Simulation summary

Crystal & Case & Theory & Remark & Result \\
\hline
dissociation step SiCl2N(CH3)2(a) → N(CH3)2(a) + SiCl2(a) on the Si-terminated C49-TiSi2(021) slab (bulk cell with a < c < b) & - & rev-vdW-DF2 & not checked against measurements & reaction energy (each species adsorbed separately) -0.32 eV \\
layered hexagonal (held flat) GaN with Mg on 6.25% of the cation sites and compensating vacancies on 2.08% of the N sites & stress-free, one quasi-random Ga45Mg3N47 cell & r2SCAN+rVV10 & the same calculation in HSE06 missed its lab check & computed band gap (counting any defect levels) 0.9 eV \\
polar Pca2₁ HfO2 with cation-site fractions of 12.5% In and 12.5% Nb & stress-free, one quasi-random Hf24In4Nb4O64 cell, single domain, axis 1 the long one and 3 along the polarization as counted from fluorite & HSE & not checked against measurements & elastic constant C11 265 GPa; elastic constant C22 388 GPa; elastic constant C33 382 GPa; elastic constant C23 122 GPa; elastic constant C13 65 GPa; elastic constant C12 102 GPa \\
the gas-phase reaction BH2OCH(CH2N(CH3)2)(CH3) → CH3N(CH3)CH2CHCH2 + BH2OH & - & r2SCAN-D4//PBE0-D3(BJ) & not checked against measurements & reaction enthalpy at 298 K 118.4 kJ/mol \\